formula & symmetry & case & theory & work function Φ [eV] \\
\hline
B19′ TiPd & - & (010)-oriented surface, 9.0-Å-thick slab & hybrid DFT (HSE06) & 4.04 \\
WPd$_{12}$ & Im$\bar{3}$ & (001)-oriented surface, 11.0-Å-thick slab & BLYP & 4.61 \\
MgTi4O8 & F-43m & (001) surface, 8.4 Å film & hybrid DFT (HSE06) & 3.19 \\
Nb3V5 & Cmmm & (100) surface, 7.8 Å film & DFT (r2SCAN) & 3.68 \\
Ta3NbMn2 & - & (110) film, about 9 Å thick ({110} on the underlying cubic axes), with Co for the outermost Mn & DFT-PBEsol & 4.42 \\
Fe$_5$Si & Cmmm & (010)-oriented surface, 11.8-Å-thick slab & N12 & 4.77 \\
BaSr$_2$Zn & P4mm & (110)-oriented surface, 8.5-Å-thick slab & DFT (r2SCAN) & 2.55 \\
TaWSi$_4$ & P4/mmm & (110)-oriented surface, 6.8-Å-thick slab & MS0 & 4.23 \\
full-Heusler HfNi$_2$Sn & - & (110)-oriented surface, 6.6-Å-thick slab & hybrid DFT (HSE06) & 4.19 \\
Sc$_5$RuPd$_4$ & P4/mmm & (110)-oriented surface, 9.1-Å-thick slab & DFT (r2SCAN) & 3.77 \\
PdFeOTe & P4/nmm & (100)-oriented surface, 5.8-Å-thick slab & DFT (r2SCAN) & 4.42 \\
Zr$_4$NbZn$_5$ & P4/mmm & (110)-oriented surface, 9.5-Å-thick slab & r²SCAN+SOC & 4.18 \\